Simulation summary

| Formula | Symmetry | Case | experiment | Theory | Remark | Mean electron effective mass [electron masses] |
|---|---|---|---|---|---|---|
| LiBiSn2O6 | R3 | at 6 GPa | - | GGA-PBEsol | - | 0.88 |
| cubic aluminum antimonide | - | (001) plane strained biaxially by +2% | unstrained AlSb (zincblende, F-43m): electron mass 0.39 m_e | r²SCAN | doubtful: the result may have an error that comes from the set-up or the analysis | 0.31 |
| calcite CaCO3 | R-3c | - | - | r2SCAN+D4 | - | 1.84 |
| GaAl2Sb3 | Imm2 | - | - | GGA-PBE | - | 0.15 |
| InAlMgO4 | R3m | - | - | GGA-PBEsol | - | 0.30 |
| SrAl2TiO6 | I-42m | - | - | r²SCAN | - | 1.40 |
| HAlO2 | - | sheet, +1.2% uniaxial strain in its plane, at right angles to a shortest lattice vector | - | GGA-PBE | doubtful: the differences between the cells may be largely numerical noise or rounding | 0.68 |
| zinc-blende tin carbide | - | - | - | GGA-PBEsol | - | 0.08 |